{"formula": "triclinic Cd2Sn2AsP3", "sg": "P1", "xc": "DFT-PBEsol", "remark": "doubtful: the gap is so narrow that the bands may be crossed or inverted", "theoretical bandgap energy [eV]": 0.10}
{"formula": "orthorhombic LiBSeTe", "sg": "Pmm2", "xc": "LAK", "theoretical bandgap energy [eV]": 0.00}
{"formula": "AlYSc2O6", "sg": "R32", "xc": "DFT-HSE06", "theoretical bandgap energy [eV]": 5.03}
{"formula": "TaVSe5", "sg": "Pm", "case": "at 3 GPa", "xc": "PBE+D3(BJ)", "theoretical bandgap energy [eV]": 0.00}